According to r2SCAN, LiHg3 [P63/mmc] has a phonon-limited resistivity along the most conductive direction at room temperature of 24.24 uOhm cm. According to PBEsol, Ni3Sn-type MoRh3 has a phonon-limited resistivity along the most conductive direction at room temperature of 17.27 uOhm cm, an electrical resistivity anisotropy ratio (max/min) of 1.04, a ρph(77 K) from Ziman's resistivity formula of 2.05 uOhm cm, a phonon-limited TCR at room temperature of 0.38 % per K, a Drude relaxation time at room temperature of 11.4 fs and a plasma frequency (PBEsol) of 4.93 eV. According to r2SCAN, hexagonal Re3Ni [P6_3/mmc] has a phonon-limited resistivity along the most conductive direction at room temperature of 8.12 uOhm cm.